Simulation summary

When MnAl$_{3}$ in P4$_{2}$/mnm (-0.8% (001) biaxial strain) is calculated with PBEsol+SOC, the net magnetization is 0.25 Bohr magnetons per atom. When Hf3TiAu6 in Amm2 is calculated with r2SCAN+rVV10, the net magnetization is 0.17 Bohr magnetons per atom. When FeWO$_{4}$Cl in Pmmn (moments alternating up-down-up-down) is calculated with rev-vdW-DF2, the net magnetization is 0.00 Bohr magnetons per atom. We ran DFT-HSE06 on FeAgO4 in I-4 (+1.6% biaxial strain in the (100) plane) and found that its net magnetization is 0.17 Bohr magnetons per atom. We ran HISS on ScPt$_{2}$Ni in I4/mmm and found that its net magnetization is 0.33 Bohr magnetons per atom. We ran DFT-HSE06 on CaCrF5 in Immm and found that its net magnetization is 0.00 Bohr magnetons per atom. We ran DFT-PBEsol on CoCrRhSe$_{4}$ in Cm (up-up-down magnetic order) and found that its net magnetization is 0.13 Bohr magnetons per atom. When Au$_{7}$Co in Fm-3m is calculated with DFT-r2SCAN (remark: not the ground state), the net magnetization is 0.26 Bohr magnetons per atom.